r²SCAN gives PdCuIn4 intermetallic [P4/mmm] a bulk modulus of 79 GPa.